DFT results

Q: What does r2SCAN+rVV10 with HSE06 band edges give for P-4m2 AlInAs2(100) [zincblende (110)] on P21/m HfS3(001)?
A: The valence-band edge of AlInAs2 above that of HfS3 is 1.37 eV and the conduction-band edge of AlInAs2 above that of HfS3 is 0.834 eV.

Task: estimate the r2SCAN+rVV10 result for Pnma LaGaO3(001) on Pnma CaMnO3(001).
Answer: work of separation (WoS) 3.25 J/m^2, shortest film–substrate distance 1.88 angstrom and interface dipole potential step ΔV 0.453 eV

Task: estimate the r2SCAN+rVV10 result for the monoclinic TiO(001)/hexagonal CuAlO2(11-20) interface (remark: this method failed a lab check: work of separation).
Answer: work of separation (WoS) 1.80 J/m^2

Task: estimate the r2SCAN+rVV10 result for chalcopyrite magnesium silicon arsenide.
Answer: heat of formation -0.4 eV atom⁻¹

Task: estimate the r2SCAN+rVV10 result for the rhombohedral ZnSnO3(11-20)/tetragonal MgH2(100) interface.
Answer: work of separation (WoS) 2.45 J/m^2, shortest film–substrate distance 1.68 angstrom and interface dipole potential step ΔV 1.10 eV

Q: What does DFT (r2SCAN) give for cubic pyrochlore calcium pyroniobate?
A: The misfit strain for the best symmetry-preserving match to 4H-SiC(0001) is 16.6 %, the misfit strain for the best simple symmetry-preserving match to 4H-SiC(0001) is 16.6 % and the lattice mismatch strain on 4H-SiC(0001) (best simple match) is 16.6 %.

Q: What does r2SCAN+rVV10 with HSE06 band edges give for P63/mmc PtSn(10-10) on 4H SiC(11-20) (remark: this method failed a lab check: a barrier's change between two metals on one substrate)?
A: The Schottky barrier Φn is 1.71 eV and the Schottky barrier Φp is 1.43 eV.

Task: estimate the r2SCAN+rVV10 result for the oP10-CrB4(001)/palmierite-type Sr3V2O8(0001) interface (remark: this method failed a lab check: work of separation).
Answer: work of separation (WoS) 1.10 J/m^2

Task: estimate the r2SCAN+rVV10 result for the TiSi2(010) (Cmcm)/tetragonal InGaAs2(100) [zincblende (110)] interface (remark: this method failed a lab check: work of separation).
Answer: work of separation (WoS) 1.81 J/m^2

Task: estimate the DFT (r2SCAN) result for Os on ZnSe(001).
Answer: interfacial energy 2.36 J/m^2

Task: estimate the r2SCAN+rVV10 result for the triclinic Nb2Se9(001)/orthorhombic K2PtS2(001) interface.
Answer: work of separation (WoS) 0.534 J/m^2, shortest film–substrate distance 3.23 angstrom and interface dipole potential step ΔV 3.25 eV

Task: estimate the r2SCAN+rVV10 result for the cubic FeCo(110)/tetragonal SnO2(100) interface (remark: this method failed a lab check: work of separation).
Answer: work of separation (WoS) 2.45 J/m^2

Task: estimate the r2SCAN with HSE06 band edges result for NiSi on ZnSe(110) (remark: this method failed a lab check: a barrier's change between two contacts on one III–V crystal; this method failed a lab check: a barrier's change between two nitrides or other such compounds on Si or Ge).
Answer: Schottky barrier Φn 0.869 eV and Schottky barrier Φp 1.42 eV

Task: estimate the r2SCAN+rVV10 with HSE06 band edges result for orthorhombic MgGeN2(010) covered by cubic Ir(100) (remark: this method failed a lab check: a barrier's change between two metals on one substrate).
Answer: Schottky barrier Φn 1.86 eV and Schottky barrier Φp 2.30 eV

Task: estimate the r2SCAN+rVV10 result for the α-Ti3SiC2(0001)/trigonal La2O3(0001) interface (remark: this method failed a lab check: work of separation).
Answer: work of separation (WoS) 2.27 J/m^2

Task: estimate the r2SCAN+rVV10 with HSE06 band edges result for tetragonal MgAs4(101) with a scheelite-type SrZnF4(001) overlayer.
Answer: valence-band edge of SrZnF4 above that of MgAs4 -5.08 eV and conduction-band edge of SrZnF4 above that of MgAs4 1.17 eV

Q: What does HSE06 + spin-orbit coupling give for the GaSb–InGaSb (In fraction 0.125) heterointerface (substrate: GaSb(001))?
A: The conduction-band edge of In0.125Ga0.875Sb above that of GaSb is -0.0884 eV, the valence-band edge of GaSb above that of In0.125Ga0.875Sb is -0.0479 eV, the theoretical band gap Eg of GaSb is 0.589 eV and the theoretical band gap Eg of In0.125Ga0.875Sb is 0.453 eV.

Task: estimate the r2SCAN+rVV10 with HSE06 band edges result for cubic ZnS(100) with a hexagonal ZnO(11-20) overlayer.
Answer: valence-band edge of ZnO above that of ZnS -0.464 eV and conduction-band edge of ZnO above that of ZnS -1.35 eV
In experiments on the interface of ZnS with ZnO, the valence band offset is 1.7 eV (ZnS's edge is the higher, film, 298 K, UPS) and the conduction band offset is 2.15 eV (ZnS's edge is the higher, film, 298 K, derived from measured valence offset and bandgap difference, UPS plus bandgaps).

Q: What does r2SCAN+rVV10 with HSE06 band edges give for I4/mmm Pr2O2Te(103) on R-3m RbLuSe2(10-14) (remark: 4f levels left out)?
A: The valence-band edge of Pr2O2Te above that of RbLuSe2 is 0.447 eV and the conduction-band edge of Pr2O2Te above that of RbLuSe2 is 0.0393 eV.

Q: What does r2SCAN+rVV10 with HSE06 band edges give for hexagonal ZnO(0001)A covered by body-centered tetragonal In(101) (remark: this method failed a lab check: a barrier's change between two metals on one substrate)?
A: The Schottky barrier Φn is 0.0193 eV and the Schottky barrier Φp is 2.50 eV.
Experimentally, In on ZnO has a Schottky barrier for electrons of 0.3 eV (300 K).

Task: estimate the r2SCAN+rVV10 with HSE06 band edges result for Fm-3m YN(100) on I4/mmm Ca2ZnN2(001).
Answer: valence-band edge of YN above that of Ca2ZnN2 0.0429 eV and conduction-band edge of YN above that of Ca2ZnN2 -0.491 eV

Q: What does r2SCAN+rVV10 with HSE06 band edges give for Cmcm SrSn(111) on C2/c SrAl4O7(110) (remark: this method failed a lab check: a barrier's change between two metals on one substrate)?
A: The Schottky barrier Φn is 1.39 eV and the Schottky barrier Φp is 4.20 eV.

Q: What does r2SCAN+rVV10 give for the face-centered cubic Ag(100)/tetragonal AgGaS2(101) interface?
A: The shortest film–substrate distance is 2.64 angstrom and the interface dipole potential step ΔV is -0.628 eV.

Task: estimate the r2SCAN+rVV10 with HSE06 band edges result for α-Cr2O3(0001) with a rhombohedral Al2O3(0001) overlayer.
Answer: valence-band edge of Al2O3 above that of Cr2O3 -1.59 eV and conduction-band edge of Al2O3 above that of Cr2O3 2.06 eV